A (0001)-oriented film of Rb<sub>3</sub>Bi (~12 Å thick, outermost Rb replaced by K) was studied in LDA, where its EA equals 2.5 eV. The (010) surface of InAl2PAs2 in Cm (6.1 Å film) was studied in PBE+D4, where its EA equals 4.8 eV. The (010) surface plane of Ge<sub>2</sub>ScSbTe<sub>5</sub> in #8 (thickness t = 5.9 Å) was studied in PBEsol, where its EA equals 3.7 eV. The (010) surface plane of orthorhombic lead chloride (thickness t = 4.5 Å) was studied in LDA, where its EA equals 4.3 eV.